Simulation summary

1. LiGaS2 (I-42d, #122): PET-MAD-S 1.6 (machine-learned potential) bulk modulus K 46 GPa